r²SCAN+rVV10 gives Ba3I2S4 (C2/c, #15) a single-crystal elastic constant C44 of 13.1 GPa, a single-crystal elastic constant C55 of 21.2 GPa, a single-crystal elastic constant C66 of 16.3 GPa, a single-crystal elastic constant C15 of 3.5 GPa, a single-crystal elastic constant C25 of -0.1 GPa and a single-crystal elastic constant C35 of -0.4 GPa. r²SCAN+rVV10 predicts that C12H12N2Te2 (P-1) has a single-crystal elastic constant C45 of -3.5 GPa, a single-crystal elastic constant C46 of -1.1 GPa and a single-crystal elastic constant C56 of 1.2 GPa. r²SCAN+U gives NbNiO4 (P2/c, #13) a single-crystal elastic constant C44 of 65.9 GPa, a single-crystal elastic constant C55 of 90.6 GPa, a single-crystal elastic constant C66 of 32.8 GPa, a single-crystal elastic constant C15 of 5.8 GPa, a single-crystal elastic constant C25 of -29.1 GPa and a single-crystal elastic constant C35 of -29.8 GPa. r2SCAN gives Pd2Sn4Y3 (C2/m, #12) a single-crystal elastic constant C11 of 122 GPa, a single-crystal elastic constant C12 of 56.1 GPa, a single-crystal elastic constant C13 of 46.6 GPa, a single-crystal elastic constant C22 of 150 GPa, a single-crystal elastic constant C23 of 62.7 GPa and a single-crystal elastic constant C33 of 119 GPa.